DFT results

Compound  Symmetry  System  Functional  Electron affinity χ [eV]
(100)-oriented MgPb6S7 surface  No. 12  12.9 Å thick film  PBEsol  3.35